Calculated properties

r²SCAN+rVV10 gives NbKrBr₅ (space group P1̄) (NSP calculation) a bulk modulus of 10 GPa.
r2SCAN predicts that the Hf-Os-Ga compound Hf₃Os₅Ga₂ (space group R3̄m) has a bulk modulus of 239 GPa.
r2SCAN predicts that SrLaNi4P4 (space group P4/mmm) (no spin) has a bulk modulus of 95 GPa.
PBE gives aluminum titanium oxide (AlTiO₃) (space group R32) a bulk modulus of 217 GPa.
r2SCAN gives palladium arsenide (Pd₂As) (space group P6̄2m) a bulk modulus of 153 GPa.
r²SCAN+U predicts that nickel aluminum oxide (NiAlO₂) (space group R3̄m) has a bulk modulus of 186 GPa.
r²SCAN+rVV10 gives Sr3Sc2O5I2 (space group I4/mmm) a bulk modulus of 47 GPa.
PBE predicts that MoPt (space group Pmma) has a bulk modulus of 276 GPa.
PBE predicts that thulium iridium boride (Tm₂Ir₅B₂) (space group R3̄m) has a bulk modulus of 222 GPa.
r2SCAN gives stannite-type Cu₂HgSnSe₄ a bulk modulus of 60 GPa.
r2SCAN predicts that CoO2H (space group R-3m) (no spin) has a bulk modulus of 236 GPa.
r2SCAN gives strontium zirconium titanium oxide (SrZrTiO₅) (space group Pmn2₁) a bulk modulus of 139 GPa.
PBE predicts that titanium antimonide (Ti₄Sb₃) (space group I4̄3d) has a bulk modulus of 104 GPa.
r2SCAN gives yttrium cobalt telluride (YCoTe) (space group F4̄3m) a bulk modulus of 105 GPa.
r²SCAN+rVV10 predicts that Cs₂Na₂SiSe₄ (space group Ibam) has a bulk modulus of 16 GPa.
r²SCAN+U gives manganese chromium technetium oxide (MnCrTcO₆) (space group P4₂nm) a bulk modulus of 241 GPa.
r2SCAN gives B2 ScPd a bulk modulus of 122 GPa.
PBE gives Li2PtGa (space group F-43m) a bulk modulus of 83 GPa.
r²SCAN+U predicts that MgZr5V4F30 (space group R-3) has a bulk modulus of 7 GPa.
r²SCAN+rVV10 predicts that wurtzite InP has a bulk modulus of 70 GPa. In experiments on InP (zincblende, F-43m), the bulk modulus is 71.1 GPa (ultrasonic).
PBE predicts that the Gd-Mg compound GdMg₇ (space group Im3̄m) has a bulk modulus of 36 GPa.
r2SCAN predicts that titanium molybdenum boride (TiMoB₄) (space group P6/mmm) has a bulk modulus of 289 GPa.
r2SCAN gives the Ru-Pt-Be compound RuPtBe₂ (space group Fm3̄m) a bulk modulus of 235 GPa.
r2SCAN predicts that bismuth copper fluoride (BiCuF₆) (space group R3̄) has a bulk modulus of 99 GPa.
PBE predicts that PrSiB₃ (space group P4/mbm) has a bulk modulus of 142 GPa.
PBE predicts that Tb2WB6 (space group P6/mmm) has a bulk modulus of 209 GPa.
r2SCAN gives manganese hafnium sulfide (MnHfS₂) (space group P6₃/mmc) a bulk modulus of 113 GPa.
r²SCAN+rVV10 gives rubidium gold telluride (RbAuTe) (space group Pmma) a bulk modulus of 19 GPa.
r2SCAN gives the Ni-Ga compound Ni₉Ga₇ (space group I4/mmm) a bulk modulus of 178 GPa.
PBE predicts that the Tm-Yb-Mg compound Tm₂YbMg (space group Fm3̄m) has a bulk modulus of 38 GPa.
r2SCAN predicts that scandium niobium sulfide (ScNbS₂) (space group P6₃/mmc) has a bulk modulus of 141 GPa.
r²SCAN+rVV10 gives ordered KW₁.₅Mo₁.₅Te₃ (space group Pm) a bulk modulus of 37 GPa.